Calculated properties

Within LDA, a 2D form of GeBi2Te4 (remark: doubtful) is found to have an ionization potential of 5.35 eV.